Q: What does r²SCAN give for the (22-45)[1-100] symmetric tilt grain boundary in hcp Ru?
A: The nearest-neighbor Ru-Ru distance (shortest) is 2.29 Å.